First-principles data

At the PBE+U level, orthorhombic lead titanium manganese oxide (Pb5Ti3Mn2O15) (No. 25) shows a formation energy of -2.3 eV/atom.
At the DFT (PBEsol) level, orthorhombic NbSe2F (No. 38) (at 2 GPa) shows a computed band gap of 0.0 eV.
According to DFT (PBEsol), cubic Si4GeC3 (No. 215) (+3% biaxial strain in the (001) plane) has a density of 3.493 g/cm³, a mean distance to the nearest neighbour of 2.015 Å, a shortest distance from Si to its first shell of neighbours of 1.980 Å, a longest distance from Si to its first shell of neighbours of 2.234 Å and a strain normal to the (001) plane of -2.398 %.
At the DFT-LDA level, Sr2HfMnO6 (I4/m) shows a largest spin moment on one atom of 2.350 μB.
At the DFT (PBE) level, InScN2 (P3m1) (remark: doubtful: it includes the strain energy of another functional's geometry) shows a formation energy of -0.8 eV/atom.
At the WC level, tetragonal hafnium oxide (HfO2) (No. 137) shows a computed smallest direct gap of 4.670 eV. In experiments on HfO2 (phase not stated), the smallest direct gap is 5.9 eV.
At the r2SCAN+D3(BJ) level, RbNaF2 (R-3m) shows a volume of 16 Å³/atom.
At the DFT (PBEsol) level, trigonal MnFe2Ni9 intermetallic (No. 164) (-1.5% biaxial strain in the (0001) plane) shows a lattice constant a of 4.868 Å, a lattice constant c of 6.109 Å, a density of 9.205 g/cm³, a mean distance to the nearest neighbour of 2.429 Å, a shortest distance from Ni to its first shell of neighbours of 2.423 Å and a longest distance from Ni to its first shell of neighbours of 2.487 Å.